With PBEsol, we obtain for Pb substituting for Cu in Cu (Fm-3m) (1 in 27) an average DOS within approximately ±0.4 eV of the Fermi level of 0.308 states/eV per atom.
With mBJ, we obtain for a neutral vacancy on the Ga sublattice (VGa) (site 1 of 2) in monoclinic Al₃Ga₂InN₆ (Cm, #8) (supercell of 36 atoms) a cell spin magnetic moment of 3 Bohr magnetons and a maximum atom-resolved spin moment of 0.530 Bohr magnetons.